Computed values

Si(001) 2x1 (rest of the surface covered with Cl), reaction GeH3SiH3(g) → GeH2SiH3* + H* (dissociative adsorption) at the two atoms of one dimer (bare Si and bare Si), 2.36 nm² supercell
functional: transition-state theory on r2SCAN+rVV10
remark: this method missed its lab check on barriers
log10 of the pseudo-first-order rate constant (s⁻¹) for reaction of a free site with the gas at 1 Torr and 400 °C: 4.3
log10 of the pseudo-first-order rate constant (s⁻¹) for reaction of a free site with the gas at 1 Torr and 600 °C: 3.7
log10 of the pseudo-first-order rate constant (s⁻¹) for reaction of a free site with the gas at 1 Torr and 800 °C: 3.3
log10 of the pseudo-first-order rate constant (s⁻¹) for reaction of a free site with the gas at 1 Torr and 1000 °C: 3.1
log10(k/s⁻¹) from the adsorbed state at 400 °C: 10.0
log10(k/s⁻¹) from the adsorbed state at 600 °C: 10.5

amorphous SiO2 with 1.4 free OH per nm², ligand transfer O* + GeF4 → O-GeF3* + F*, which hands F to a top Si atom (originally bonded to 4 O), 1.45 nm² cell
functional: transition-state theory on ωB97M-V//r2SCAN+rVV10 with a CCSD(T) cluster correction
remark: not checked against measurements; a higher saddle may lie on the way; one patch of a glass that a learned potential made; the saddle covers only a later part of the step; the site is in a strained three-membered ring; the surface is metastable, as it has a lower form
log10 of the rate of passing over the activation barrier in s⁻¹ per available site, gas reactant at 1 Torr, 150 °C: -1.7
log10 of the rate of passing over the activation barrier in s⁻¹ per available site, gas reactant at 1 Torr, 250 °C: -1.3
log10 of the rate of passing over the activation barrier in s⁻¹ per available site, gas reactant at 1 Torr, 350 °C: -0.9
log10(k/s⁻¹) from the adsorbed state at 150 °C: 4.5
log10(k/s⁻¹) from the adsorbed state at 250 °C: 6.0
log10(k/s⁻¹) from the adsorbed state at 350 °C: 7.0

hydroxylated α-Al2O3(0001), with 15.3 bridging OH per nm², reaction Ni(CO)4 → Ni(CO)3* + CO (neutral ligand's displacement), 1.37 nm² cell
functional: transition-state theory on rev-vdW-DF2//r2SCAN+rVV10
remark: not checked against measurements
log10 of the gas-surface reaction rate in s⁻¹ per free site at a reactant gas pressure of 1 Torr and 100 °C: -6.8
log10 of the gas-surface reaction rate in s⁻¹ per free site at a reactant gas pressure of 1 Torr and 200 °C: -4.8
log10 of the gas-surface reaction rate in s⁻¹ per free site at a reactant gas pressure of 1 Torr and 300 °C: -3.4
log10 of the gas-surface reaction rate in s⁻¹ per free site at a reactant gas pressure of 1 Torr and 400 °C: -2.4
log10(k/s⁻¹) from the adsorbed state at 100 °C: 0.4
log10(k/s⁻¹) from the adsorbed state at 200 °C: 3.3

β-Si3N4(0001) with 6.0 NH2 and 6.0 NH per nm², etch step (*N)2GeF2 + HF(g) → (*N)GeF3···*NH (HF adding across the Ge-N back bond; once the site has reacted with 1 HF; Ge in place of the reacting Si atom; the site also has a dative bond to *NH2), 1.50 nm² cell
functional: transition-state theory on HSE06-D3(BJ)//r2SCAN+rVV10
remark: r2SCAN+rVV10 missed its lab check on barriers
log10 of the rate of passing over the activation barrier in s⁻¹ per available site, gas reactant at 1 Torr, 250 °C: 2.2
log10 of the rate of passing over the activation barrier in s⁻¹ per available site, gas reactant at 1 Torr, 600 °C: 2.1
log10(k/s⁻¹) from the adsorbed state at 25 °C: -1.4
log10(k/s⁻¹) from the adsorbed state at 250 °C: 4.5
log10(k/s⁻¹) from the adsorbed state at 600 °C: 7.6

H-passivated InN(000-1), reaction In(CH3)3(g) + H* → In(CH3)2* + CH4(g) (exchange with a surface group; the molecule's C atom bonds to the surface group's H atom, and the rest of the molecule stays on the surface) at a surface N atom, fractional H surface coverage 0.75, slab supercell with 1.30 nm² surface area per side
functional: transition-state theory on ωB97M-V//r2SCAN+rVV10
remark: not checked against measurements
log10 of the gas-surface reaction rate in s⁻¹ per free site at a reactant gas pressure of 1 Torr and 550 °C: 1.9
log10 of the gas-surface reaction rate in s⁻¹ per free site at a reactant gas pressure of 1 Torr and 700 °C: 1.7
log10(k/s⁻¹) from the adsorbed state at 400 °C: 1.7
log10(k/s⁻¹) from the adsorbed state at 550 °C: 4.0
log10(k/s⁻¹) from the adsorbed state at 700 °C: 5.5

amorphous InGaZnO4 with 6.9×10¹⁴ OH/cm², reaction O-MoF5* + H2O → O-MoF4(OH)* + HF (co-reactant's ligand exchange; following O-H* + MoF6 → O-MoF5* + HF; the grafted Mo is bonded to one O and one OH of the surface), 1.16 nm² surface cell
functional: transition-state theory on rev-vdW-DF2//r2SCAN+rVV10
remark: r2SCAN+rVV10 missed its lab check on barriers; a higher saddle may lie on the way; one patch of a glass that a learned potential made; the products lie above the transition state; the saddle may be that of another motion
log10 of the gas-surface reaction rate in s⁻¹ per free site at a reactant gas pressure of 1 Torr and 400 °C: 4.8
log10(k/s⁻¹) from the adsorbed state at 100 °C: 6.9
log10(k/s⁻¹) from the adsorbed state at 200 °C: 8.3
log10(k/s⁻¹) from the adsorbed state at 300 °C: 9.3
log10(k/s⁻¹) from the adsorbed state at 400 °C: 9.9

Ge(111):H, reaction GeH4(g) + H* → GeH3* + H2(g) (exchange with a surface group; the molecule's Ge atom gives one of its own H atoms to the leaving group, and takes the surface's) at a surface Ge atom, 1.25 nm² surface cell
functional: transition-state theory on ωB97M-V//r2SCAN+rVV10
remark: not checked against measurements
log10 of the gas-surface reaction rate in s⁻¹ per free site at a reactant gas pressure of 1 Torr and 300 °C: -13.1
log10 of the gas-surface reaction rate in s⁻¹ per free site at a reactant gas pressure of 1 Torr and 400 °C: -10.4
log10 of the gas-surface reaction rate in s⁻¹ per free site at a reactant gas pressure of 1 Torr and 500 °C: -8.3

amorphous Ta2O5 with 4.7×10¹⁴ OH/cm², reaction O-Zr(NMe2)3* + H2O → O-Zr(NMe2)2(OH)* + HNMe2 (co-reactant's ligand exchange; following O-H* + Zr(NMe2)4 → O-Zr(NMe2)3* + HNMe2; the grafted Zr is bonded to two O and one OH of the surface), 1.27 nm² surface cell
functional: transition-state theory on rev-vdW-DF2//r2SCAN+rVV10
remark: r2SCAN+rVV10 missed its lab check on barriers; a higher saddle may lie on the way; one patch of a glass that a learned potential made; the reference surface relaxed to a lower form; the starting fragment isn't quite the equation's
log10 of the gas-surface reaction rate in s⁻¹ per free site at a reactant gas pressure of 1 Torr and 100 °C: 0.6
log10 of the gas-surface reaction rate in s⁻¹ per free site at a reactant gas pressure of 1 Torr and 200 °C: 1.0
log10 of the gas-surface reaction rate in s⁻¹ per free site at a reactant gas pressure of 1 Torr and 300 °C: 1.2
log10 of the gas-surface reaction rate in s⁻¹ per free site at a reactant gas pressure of 1 Torr and 400 °C: 1.4
log10(k/s⁻¹) from the adsorbed state at 100 °C: 1.6
log10(k/s⁻¹) from the adsorbed state at 200 °C: 3.9